First-principles data

Task: estimate the r2SCAN meta-GGA result for Ge migration by the interstitial mechanism in TaSi2 (space group P6222).
Answer: magnetic moment of Ge in the lowest-energy state 0.0 μB, defect relaxation volume in the ground state 20.2 Å³, shortest Ge–Si interatomic distance in the most stable configuration 2.47 angstrom and shortest Ge–Ta interatomic distance in the most stable configuration 2.60 angstrom